{"formula": "rock salt scandium monosulfide", "xc": "DFT-PBEsol", "average DOS within approximately ±0.2 eV of the Fermi level [states/eV per atom]": 0.506, "average v_F [10⁵ m/s]": 7.537, "Voigt–Reuss–Hill shear modulus [GPa]": 59.88, "Young's modulus (Voigt–Reuss–Hill average) [GPa]": 152.2, "elastic stiffness c11 [GPa]": 272.8, "elastic stiffness c12 [GPa]": 29.85}
{"formula": "rock salt titanium monocarbide", "sg": "Fm3̄m", "case": "-1% uniaxial strain along [111]", "xc": "DFT-PBE", "average DOS within approximately ±0.2 eV of the Fermi level [states/eV per atom]": 0.151, "average v_F [10⁵ m/s]": 5.505, "polarization-averaged intraband plasma energy [eV]": 3.594, "basal-plane Drude plasma energy ħω_p [eV]": 3.527, "ħω_p,c [eV]": 3.723, "directionally averaged resistivity–mean free path product [10⁻¹⁶ Ω m²]": 23.49}
{"formula": "B2 ZrRu", "sg": "Pm3̄m", "case": "-3% biaxial strain in the (001) plane", "xc": "DFT-r2SCAN", "average DOS within approximately ±0.2 eV of the Fermi level [states/eV per atom]": 0.296, "polarization-averaged intraband plasma energy [eV]": 5.138, "basal-plane Drude plasma energy ħω_p [eV]": 5.257, "ħω_p,c [eV]": 4.890, "directionally averaged resistivity–mean free path product [10⁻¹⁶ Ω m²]": 15.40, "ρλ figure of merit for basal-plane transport [10⁻¹⁶ Ω m²]": 15.02}
{"formula": "AlB2-type hafnium diboride", "case": "-2.4% uniaxial strain along [0001]", "xc": "DFT-r2SCAN", "average DOS within approximately ±0.2 eV of the Fermi level [states/eV per atom]": 0.102, "polarization-averaged intraband plasma energy [eV]": 4.780, "basal-plane Drude plasma energy ħω_p [eV]": 4.897, "ħω_p,c [eV]": 4.535, "directionally averaged resistivity–mean free path product [10⁻¹⁶ Ω m²]": 22.11, "ρλ figure of merit for basal-plane transport [10⁻¹⁶ Ω m²]": 20.85}